First-principles data

crystal, system, method, remark, result
F_i in low-density a-InGaZnO₄ (ρ = 5.24 g/cm³), "mean over sites, E_F = E_c, versus ½F₂", HSE06, a learned potential made the glass; not checked against measurements, formation energy in charge state -1 -3.27 eV
Al(CH₃CH(CH₂)CH₃)I adsorbate on the Al₃Sc(111) slab with a terminating layer of Al and Sc, -, rev-vdW-DF2, this method missed its lab check, "E_f (vs. Al(s), CH₄(g), HI(g), H₂(g)) -0.04 eV"